crystal & system & theory & remark & result \\
\hline
initially bare Rh(100), after adsorbing 3.5 N per nm² & 1.15 nm² cell & RPBE//r2SCAN+rVV10 & r2SCAN+rVV10 missed its lab check on level shifts & electron work function 5.08 eV; work function shift with respect to the unmodified surface 0.16 eV \\
N vacancy with added 2 F near the interface of pseudomorphic Al0.25Ga0.75N on GaN(0001) & 1.6 Å deep in GaN, interface 1, Ga-face (0001) GaN/Al$_{0.25}$Ga$_{0.75}$N & r²SCAN & one site in one model; not checked against measurements & binding energy (positive if bound) relative to 2 separate atoms of interstitial F 5.1 Å into the GaN (Fermi level at the VBM of GaN) 9.48 eV; binding energy (positive if bound) relative to 2 separate atoms of interstitial F 5.1 Å into the GaN (Fermi level at mid-gap of GaN) 7.12 eV; binding energy (positive if bound) relative to 2 separate atoms of interstitial F 5.1 Å into the GaN (Fermi level at the CBM of GaN) 4.76 eV \\